Calculated properties

At the optB88-vdW//rev-vdW-DF2 level, the reaction MoO(CH2CHCH2)* → MoO* + CH2CHCH2* on Mo(110) precovered with 10.7 O per nm² (1.12 nm² cell) (remark: this method puts whole depositions too far uphill; the layer rearranges into a higher form than its reference, and a lower one may exist; an adsorbed state may be short-lived; the layer has a lower arrangement that the search missed) shows a surface reaction energy ΔE, each adsorbate in its own cell of 0.52 eV.
According to ωB97X-D3(BJ), the product complex of the gas-phase ligand exchange NbF5 + Al(CH3)3 → Nb(CH3)F4 + Al(CH3)2F (singlet) has a ΔS with respect to the free reactants at 298 K and 1 bar of -172.0 J/(mol K), a r_F–Al (extra reactant–reactant bond) of 1.84 Å, a Mayer bond index of the additional F–Al bond joining the two reactants of 0.53 and a Hirshfeld charge of the first reactant fragment of -0.07 e.
According to HSE06 on r2SCAN geometries, an H atom (of a hydroxyl; nearest O at 0.962 and 2.29 Å; its O has Ga at 1.84 Å (which has 5 O), Zn at 1.95 Å (4 O)) at interstitial H (charge -1; as a hydroxyl; nearest metals Ga at 2.4 Å, Zn at 2.5 Å, Ga at 2.7 Å, In at 2.9 Å and Zn at 3.0 Å) in low-density amorphous structure of InGaZnO₄ at 5.53 grams per cubic centimetre (remark: such values missed their lab check, which had only other elements; a learned potential made the glass; metals trap two of the electrons, and in HSE06 such forms are almost never as stable as charge +1; includes a lasting rearrangement of the glass) has a ²H quadrupole coupling constant C_Q of 0.309 MHz and an asymmetry parameter of the nuclear quadrupole interaction of 0.06.
According to r2SCAN meta-GGA, an In atom (bonded to 6 O; 2.80 Å from the defect) at interstitial H (charge -1; as a hydroxyl; nearest metals In at 2.5 Å, Zn at 2.7 Å, In at 2.8 Å, In at 2.8 Å and In at 3.1 Å) in amorphous In-Ga-Zn-O (In:Ga:Zn = 2:1:3) (remark: such values missed their lab check, which had only other elements; a learned potential made the glass; it may ionize in a larger cell; metals trap two of the electrons, and in HSE06 such forms are almost never as stable as charge +1; includes a lasting rearrangement of the glass) has a ¹¹⁵In nuclear quadrupole coupling constant (C_Q) of 218 MHz and an asymmetry parameter of the nuclear quadrupole interaction of 0.38.
According to HSE06 ΔSCF on r2SCAN geometries, Al on In's site next to Si on In's site in bixbyite In2O3 (Ia-3) (charge +1, on the In site with 6 O at 2.18 Å and the In site with 6 O at 2.13 to 2.23 Å, atom: O with 1 Si at 1.69 Å and 2 In at 2.36 to 2.47 Å, 1.7 Å from the defect) (remark: such values missed their lab check) has a ΔBE(O 1s) vs. defect-free bulk of 0.75 eV.
According to rev-vdW-DF2//r2SCAN+rVV10, the reaction WOCl4 → WCl4* + O* on bare W(110) surface (supercell area of 1.13 nm²) (remark: not checked against measurements) has a reaction energy from the separated reactants to the adsorbed products of -5.74 eV.
At the HSE06 hybrid DFT level, a substitutional Co dopant (Co_{Si}) in diamond cubic Si (#227) (charge -1, spin 1, about Cs symmetry, nucleus: Co with 4 Si at 2.31 to 2.33 Å, part of the defect and with the most spin) (remark: transition-metal guests' couplings missed their lab check; the orbital term is left out, and may be large) shows a one-third of the trace of the ⁵⁹Co hyperfine tensor of -73.0 MHz and an axial part (A∥ − A_iso)/2 of the ⁵⁹Co hyperfine coupling of -29.8 MHz.
At the transition-state theory on ωB97M-V//r2SCAN+rVV10 level, the reaction O-H* + Ru(tmm)(CO)3 → O-Ru(CO)3(tmm·H)* (Ru(tmm)(CO)3 = tricarbonyl(trimethylenemethane)ruthenium) at a full inhibitor layer of trimethoxy(phenyl)silane (bound by SiPh(OMe)3 + H* → SiC8H11O2* + CH4O; 2.1 per nm²) on amorphous SiO₂ surface bearing 4.1 OH groups per nm² (cell footprint 1.45 nm², gas pressure set to 10 Pa) (remark: not checked against measurements; one patch of a glass that a learned potential made; the slab has a lower form; with estimated vibrations) shows an activation energy for reaction out of the adsorbed state from the Arrhenius equation at 250 °C of 1.45 eV, a log10 k_fwd (k_fwd in s⁻¹, adsorbed reactant) at 250 °C of -2.1, a log10 of the backward rate constant (s⁻¹) at 250 °C of 3.9 and a log10(forward TOF / s⁻¹) at 250 °C, without the back reaction of -9.5.
According to r2SCAN on r2SCAN+rVV10 geometries, a surface Si atom (bonded to 2 Si and 4 Ti, and to B of the adsorbate; level with the adsorbate-free surface's top heavy atom) beside intact adsorbed BF3 on pristine (001) facet of C54-type TiSi₂ (coverage = 0.64/nm2) (remark: the thin slab distorts; the surface is metastable, as it has a lower form) has a Bader effective charge of silicon in the ground state of -0.03 e and a QTAIM charge of Si in the presence of the core hole, including the hole's charge of -1.04 e.
According to r2SCAN+rVV10, tetrakis(dimethylamido)hafnium adsorbed on a full inhibitor layer of aniline (bound by aniline + OH* → C6H6N* + H2O; 2.7 per nm²), less one molecule per cell, on amorphous TiO₂ surface bearing 4.1 OH groups per nm² (supercell area of 1.46 nm²) (remark: one patch of a glass that a learned potential made) has a minimum N(molecule)–H(inhibitor) distance of 2.38 Å, a shortest distance from the molecule's N to the surface's Ti of 2.11 Å, a shortest distance from the molecule's Hf to the surface's O of 2.15 Å, a precursor Hf height above the top non-hydrogen atom of the undisturbed layer of -1.7 Å and a Bader charge of the adsorbate of 0.24 e.
According to rev-vdW-DF2, the reaction MoCp2* → Mo(cyclo[CCHCHCHCH])(Cp)* + H* on Si-terminated Mo3Si(110) (remark: this method puts whole depositions too far uphill) has a surface reaction energy ΔE, each adsorbate in its own cell of -0.83 eV.
According to r2SCAN meta-GGA, antipolar o-Hf₀.₅Zr₀.₅O₂ (Pbca) with 18.8% In cation substitution compensated by 4.69% vacancies on the O sublattice (stress-free, Hf₁₃Zr₁₃In₆O₆₁ SQS supercell, one configuration) (remark: not checked against measurements) has a minimum pseudocubic lattice parameter of 5.067 Å, a middle pseudocubic lattice parameter of 5.114 Å and a longest edge of the pseudocubic cell of 5.221 Å.
At the rev-vdW-DF2 level, SiClCH₃* dissociation into CH₃* and SiCl* on Co(0001) (remark: this method missed its lab check) shows an Ea from the adsorbed reactant of 0.83 eV.
According to B2GP-PLYP-D3(BJ)//ωB97X-D3(BJ), the gas-phase ion-pair formation e⁻ + HfEtCl → HfEt⁺ (rearranged) + Cl⁻ + e⁻ (remark: not checked against measurements; the spin-orbit correction may lower a closed shell slightly too much) has a 0 K thermochemical threshold energy of 8.06 eV.
According to ωB97M-V with measured sublimation enthalpies, IrF₆(g) + 3 CH₃CH(CH₃)OH(g) → Ir(s) + 3 CH₃C(CH₂)OH(g) + 6 HF(g) (remark: this method missed its lab check) has a reaction enthalpy at 298 K of -4.14 eV.
According to HSE06-D3//r2SCAN+rVV10, SnI₄ on hydroxylated α-Al₂O₃(0001) with 15.3 bridging OH per nm² (undissociated, 0.73 molecules/nm²) (remark: not checked against measurements) has a binding energy to the surface (negative if bound) of -1.00 eV.
At the r2SCAN+rVV10 level, an F atom (in F3S; bonded to S; one of 3 alike) of reacted SF6 (split into F3S (on Ru) and 3 × F (on Ru)) on pristine Ru(0001) (coverage = 0.99/nm2) (remark: other products may be lower) shows a bond length d(F-S) of 1.59 Å and a vertical distance above the highest heavy atom of the adsorbate-free surface of 3.1 Å.
According to ωB97M-V/C-PCM//B3LYP-D4, the aqueous cleavage of the Si-O bond of Si(OH)3-OB(OH)3⁻ (a cluster model of borosilicate glass) by HF2⁻ (3 further explicit waters, etchant at 1 mol/L, associative path) (remark: this method missed its lab check; continuum solvation is poor at so high a charge) has a ΔG(separated reactants → reactant complex) at 25 °C of 6.3 kJ/mol, a free energy of the Si–F bond-forming transition state TS1 relative to the isolated reactants at 25 °C of 55.4 kJ/mol, a ΔG(separated reactants → intermediate adduct) at 25 °C of 47.9 kJ/mol, a ΔG‡ of TS2 (Si–O scission with 2 H transfers, 25 °C) measured from the separated reactants of 57.4 kJ/mol and a product-complex free energy at 25 °C, referenced to the free reactants of 0.7 kJ/mol.
At the HSE06 hybrid DFT level, a F atom occupying an O lattice site (F_{O}) in cubic Y₂O₃ (#206) (remark: a lower state may be missing; a further charge may be stable; this method missed its lab check) shows a highest stable charge q of 1 e.
According to PBEsol on HSE06 geometries, a Li atom occupying a Ga lattice site (Li_{Ga}) in hexagonal GaN (charge -1, spin 1/2, about C3v symmetry, nucleus: N with 3 Ga at 1.94 Å, with the most spin) has an isotropic ¹⁴N hfcc of 17.5 MHz, a dipolar hyperfine coupling T of ¹⁴N (A∥ = A_iso + 2T) of 24.4 MHz, a ¹⁴N nuclear quadrupole coupling constant of 2.00 MHz and a spin density integrated over the atom's Voronoi cell of 0.530 electrons.
According to HSE06-D3(BJ)//r2SCAN+rVV10, the reaction [C4H9S]* + HfCp2Me2 → Me* + [C4H9S]Hf(C5H5)2Me (HfCp2Me2 = bis(cyclopentadienyl)dimethylhafnium) at a full inhibitor layer of butanethiol (bound by BuSH + OH* → C4H9S* + H2O; 3.3 per nm²) on amorphous HfO₂ surface bearing 6.7 OH groups per nm² (supercell area of 1.19 nm²) (remark: not checked against measurements; one patch of a glass that a learned potential made) has a reaction energy from the separated reactants to the adsorbed products of 0.24 eV.
At the r2SCAN-D4//PBE0-D3(BJ) level, the gas-phase reaction B(tBu)Cl2 → BHCl2 + Me2C=CH2 (remark: the same calculation in ωB97M-V missed its lab check) shows a ΔH^‡(298 K), single step of 159.9 kJ/mol.
At the ωB97M(2)//PBE0-D3(BJ) level, the gas-phase reaction Fe(C6H6)(cod) → Fe(C6H6) + cod (cod: 1,5-cyclooctadiene) (remark: not checked against measurements; the functionals disagree widely; far from the other functionals) shows a ΔH_diss(298 K) of the bond of 411.2 kJ/mol.
According to DFT (PBEsol), MoSi2 (I4/mmm) (C11b structure, in tension along [110], other stresses relaxed) (remark: the same calculation in r2SCAN missed its lab check; in r2SCAN an instability sets in before the peak) has an ideal tensile strength σ_ideal at the first Cauchy stress maximum of 41.5 GPa.
According to PW6B95-D3(BJ)//ωB97X-D3(BJ), the gas-phase oxidative-addition reaction [Ir(acac)(CO)₂] + NH₃ → [IrH(acac)(NH₂)(CO)₂] (acac: acetylacetonate) (remark: the same calculation in ωB97M-V missed its lab check on activation energies) has a ΔH‡(298 K) relative to separated reactants on the singlet surface of 169.3 kJ/mol.
According to DFT (PBEsol), an ordered substitutional alloy with Y occupying 1/8 of the Al sites in AlN (#186) (hexagonal wurtzite, P3m1-symmetric Al₇YN₈ cell with no net charge, stretched along [0001], free of lateral and shear stress) has a σ_true (tension, ε = 1%) of 2.47 GPa, a σ_true (tension, ε = 2.5%) of 6.35 GPa, a σ_true (tension, ε = 5%) of 12.9 GPa, a σ_true (tension, ε = 7.5%) of 19.2 GPa, a σ_true (tension, ε = 10%) of 24.9 GPa and a σ_true (tension, ε = 12.5%) of 29.2 GPa.
At the r2SCAN+rVV10 level, one H2O molecule in a-HfAl₂O₅ (lowest-energy interstitial site of one cell, centre 2.1 Å from the nearest pristine host atom, shortest contact with the host H···O 1.38 Å, static configuration) (remark: a learned potential made the glass; bonds of the glass change; for the intact gas, which may also react with the glass) shows a harmonic wavenumber ν̃ of the highest-frequency guest mode in a rigid glass matrix of 3640 cm⁻¹, a 2nd highest harmonic frequency of the guest (host atoms fixed) of 2130 cm⁻¹, a 3rd highest harmonic normal-mode frequency of the gas species with the glass network fixed of 1540 cm⁻¹, a 4th highest guest harmonic frequency in the frozen-host approximation of 1190 cm⁻¹, a 5th highest guest harmonic frequency in the frozen-host approximation of 890 cm⁻¹ and a 6th highest guest harmonic frequency in the frozen-host approximation of 730 cm⁻¹.
At the harmonic transition-state theory on rev-vdW-DF2 level, the surface reaction SiCl₃N(C(CH₃)(NCH(CH₃)₂))(CH(CH₃)₂)(ads) → SiCl₂N(C(CH₃)(NCH(CH₃)₂))(CH(CH₃)₂)(ads) + Cl(ads) on CoSi(100) with Co/Si termination (remark: this method missed its lab check on barriers) shows a log10(k_rev/s⁻¹) at 300 °C, per site at unit coverages of -6.2 and a log10 of the probability of reaction per surface impingement from the gas at 300 °C of -2.6.
According to optB88-vdW//r2SCAN+rVV10, the reaction MoO2Br2 → MoO2Br2* (in which the surface's Si-N bond parts) at a full inhibitor layer of acetylacetone (enol) (bound by Hacac + NH2* → C5H7O2* + NH3; 3.4 per nm²), less one molecule per cell, on a-Si₃N₄ with 4.3 NH₂/nm² and 4.3 NH/nm² (supercell area of 1.16 nm²) (remark: not checked against measurements; an unconfirmed saddle; its edge-sharing tetrahedra may be unusually reactive; one patch of a glass that a learned potential made; the slab has a lower form) has a TS energy relative to separated reactants of 0.92 eV, an activation barrier relative to the adsorbed state of 1.96 eV and a ΔETS, inhibited minus uninhibited surface, each at its best site of 1.20 eV.
According to PBE0-D3(BJ), the gas-phase reaction Ti(MeCp)(OtBu)3 → Ti(MeCp)(OtBu)2 + OtBu (remark: not checked against measurements) has a ΔH_diss(298 K) of the bond of 342.6 kJ/mol and a reaction entropy at 298 K and 1 bar of 213 J/(mol K).
According to r2SCAN+rVV10, wurtzite AlN with Si on 6.25% of the cation sites and compensating vacancies on 2.08% of the cation sites ((0001) film at 0% biaxial strain, one quasi-random Al44Si3N48 cell, single domain) has a clamped-ion contribution to the piezoelectric constant e33 of -0.43 C m⁻², an ionic contribution to the piezoelectric coefficient e33 of 1.94 C m⁻² and a clamped-ion elastic stiffness C33 of 481 GPa.
According to CCSD(T)//ωB97X-D3(BJ), the gas-phase protolysis Al(CH3)3 + HCOOH → Al(HCOO)(CH3)2 + CH4 (remark: the same calculation in ωB97M-V missed its lab check on activation energies) has a ΔH‡(298 K) relative to separated reactants on the singlet surface of -73.7 kJ/mol.